Calculated properties

Task: estimate the DFT-PBEsol result for the band of the Si-O stretch of OH bonded to Si (mixed with the bend of OH bonded to Si; motion of the slab's own bonds; the higher in wavenumber of 2 such; one mode per cell) at the reacting site before the step O-SiMe3* + ZrCp(NMe2)3 → O-Zr(C5H5)(NMe2)2* + SiMe3(NMe2) (earlier: SiMe3(NMe2) binds at O-H and loses NMe2 as HNMe2) on SiO2(101) (α-cristobalite, 4.9 single silanols/nm²) (1.6 nm² cell) (remark: such values missed their lab check in r2SCAN+rVV10).
Answer: harmonic wavenumber 928 cm-1